DFT results

formula & case & theory & result \\
\hline
gas-phase reaction Zn(acac)2(thf) → Zn(acac)2 + THF & acac: acetylacetonato, thf: tetrahydrofuran & PBE0-D3(BJ) & d(Zn-O) to the leaving ligand in the reactant 2.353 angstrom; total Wiberg-Mayer bond order to the leaving ligand 0.08; inverse compliance constant of the breaking bond 14 N/m; net Bader charge on the leaving group in the reactant 0.03 e; D_e (frozen fragment geometries) 53 kJ mol⁻¹ \\
gas-phase reaction Zn(hfac)2 → Zn(hfac) + hfac & hfac: hexafluoroacetylacetonato & PBE0-D3(BJ) & d(Zn-O) to the leaving ligand in the reactant 1.941 angstrom; total Wiberg-Mayer bond order to the leaving ligand 0.41; net Bader charge on the leaving group in the reactant -0.70 e; D_e (frozen fragment geometries) 473 kJ mol⁻¹ \\